Calculated properties

Crystal, Case, Method, Remark, Result
gaseous WO2(NMe2)2, name: bis(dimethylamido)dioxotungsten, G0W0@ωB97X-D3(BJ)//ωB97X-D3(BJ), not checked against measurements, "binding energy of occupied level 19, counted from the highest, with levels of like energy grouped 27.5 eV; binding energy of occupied level 20, counted from the highest, with levels of like energy grouped 27.8 eV; binding energy of occupied level 21, counted from the highest, with levels of like energy grouped 28.0 eV"
gaseous MoCp2Me2, name: bis(cyclopentadienyl)dimethylmolybdenum, G0W0@ωB97X-D3(BJ)//ωB97X-D3(BJ), not checked against measurements, "binding energy of occupied level 19, counted from the highest, with levels of like energy grouped 27.0 eV"